Simulation summary

GaOCl (space group Pca21) | HSE | calculated Eg^dir 4.18 eV
K4IrAgSn9 (space group Fmm2) | r2SCAN+rVV10 | total magnetic moment per atom 0.00 μ_B/atom